Computed values

| crystal | space group | system | method | remark | result |
|---|---|---|---|---|---|
| cubic Y2O3 | Ia-3 | interstitial Ca (Ca_{i}), lowest-energy state along the hop path | DFT (PBEsol) | not checked against measurements | relaxation volume at charge +2, Fermi level at the top of the valence band 10.5 Å^3; relaxation volume at charge +2, Fermi level at the bottom of the conduction band 18.7 Å^3 |
| a-GaZnO (Ga:Zn = 1:5) | - | Zn atom (bonded to 3 O; to 4 O without the defect; 3.00 Å from the defect) at interstitial H (charge -1; as H on metal; nearest metals Zn at 1.6 Å, Zn at 1.8 Å, Zn at 3.0 Å, Zn at 3.0 Å and Zn at 3.2 Å) | HSE06 on r2SCAN geometries | such values missed their lab check; a learned potential made the glass; usually not the lowest form at this charge | ⁶⁷Zn quadrupole coupling constant (C_Q) 51.0 MHz |
| amorphous indium gallium zinc oxide with an atomic ratio of In:Ga:Zn = 2:3:1 | - | O atom (bonded to 2 In and 2 Ga; 3.81 Å from the defect) at interstitial H (charge -1; as a hydroxyl; nearest metals Ga at 2.3 Å, Ga at 2.3 Å, Ga at 2.7 Å, In at 2.8 Å and In at 2.9 Å) | r2SCAN meta-GGA | not checked against measurements; a learned potential made the glass; metals trap two of the electrons, and in HSE06 such forms are almost never as stable as charge +1; without the cell's charged background, about 0.2 eV higher per unit of positive charge; with the core hole its sign may differ | ΔE_B(O 1s, initial state) with respect to the pristine-film O average 0.00 eV; ΔE_B(O 1s, initial state) with respect to the same site in the defect-free cell 0.46 eV |
| Al4Sb3As | P-43m | B dopant on an As site (B_{As}), ordered alloy, at the chemical-potential limit that minimizes the defect formation energy, μ_B = -0.1 eV and μ_As = -1.22 eV referenced to the elements | r2SCAN+rVV10 with HSE06 band edges | not converged with the cell's size; not checked against measurements | charge-state 0 formation energy (E_F at the VB maximum) 2.67 eV |